DFT results

Compound  Case  Functional  Remark  E_B(Ge 3d5/2) (adsorbate-free surface E_vac = 0, calibrated to one experimental line) [eV]  XPS chemical shift of Ge 3d5/2 from the substrate component [eV]
p(2×2) asymmetric-dimer reconstruction of clean Ge(100)  surface Ge atom (bonded to 3 Ge, and to Mg of the adsorbate; 0.2 Å below the adsorbate-free surface's top heavy atom; one of 2 alike) beside the adsorbed product of the step MgCp2 → Mg(C5H5)* + C5H5*, surface concentration Γ = 0.78 nm⁻²  PBEsol ΔSCF on r2SCAN+rVV10 geometries  its lab check passed, but had no case like this; a 3p hole stands in for the 3d one; the product may have lower forms  33.32  -0.51